- amorphous InGaZnO4 of low density (5.53 g/cm³), O atom (of a hydroxyl; neighbours In at 2.15 Å (which has 6 O), In at 2.19 Å (6 O), In at 2.48 Å (6 O); H at 0.964 Å; 0.96 Å from the defect) at interstitial H (charge +1; as a hydroxyl; nearest metals In at 2.6 Å, Zn at 2.7 Å, In at 2.8 Å, Ga at 3.0 Å and In at 3.1 Å), 1 eV broadening, energy scale calibrated to ZnO's measured peak: LAK with a full core hole on r²SCAN geometries (remark: not checked against measurements; a learned potential made the glass) O K-edge XAS peak cross-section (1st of 2 peaks) 1.27 Mb, O K-edge XAS intensity at the top of peak 2 of 2 (as a cross section) 0.83 Mb
- amorphous Ga-Zn mixed oxide with a molar Ga-to-Zn ratio of 5:1, O atom (neighbours Ga at 1.91 Å (which has 5 O), Zn at 1.92 Å (5 O), Ga at 2.07 Å (5 O), Zn at 2.13 Å (5 O); 3.68 Å from the defect) at an O vacancy (charge 0; the missing O was bonded to 3 Ga; nearest metals Ga at 1.6 Å, Ga at 1.7 Å, Ga at 2.1 Å, Zn at 2.8 Å and Ga at 3.0 Å), 1 eV broadening, energies calibrated against the measured ZnO peak: r²SCAN with a full core hole (remark: not checked against measurements; a learned potential made the glass) O K-edge XAS peak cross-section (1st of 2 peaks) 0.66 Mb, O K-edge XAS intensity at the top of peak 2 of 2 (as a cross section) 1.03 Mb